Computed values

We ran ωB97X-D3(BJ) on the gas-phase reaction Si(CH3)2(N(CH3)2)2 + Si(OCH3)(OSiH3)3 → Si(CH3)2(OCH3)(N(CH3)2) + Si(OSiH3)3(N(CH3)2) (second reactant: a molecular model of a methoxy group; surface modeled: silica) and found that its activation entropy at 298 K and 1 bar (from separated reactants, singlet path) is -294.5 J/(mol K) and its zero-point contribution to the activation enthalpy (from separated reactants, singlet path) is 17.4 kJ/mol.
We ran ωB97X-D3(BJ) on gas-phase SiH2Cl2 activation by PtCl2(CO)2 through oxidative addition to yield PtH(SiHCl2)Cl2(CO)2 and found that its activation entropy at 298 K and 1 bar (from separated reactants, singlet path) is -158.1 J/(mol K) and its zero-point contribution to the activation enthalpy (from separated reactants, singlet path) is -1.8 kJ/mol.